Q: What does SOGGA give for the lithium beryllium zinc antimonide Li2BeZnSb2 [P-4m2]?
A: The volume is 19 Å^3/atom.

Q: What does GGA-PBEsol give for the Mg-Hf-Pt-Zn compound MgHfPtZn [F-43m] (+0.75% isotropic strain within the (001) plane)?
A: The volume is 17 Å^3/atom.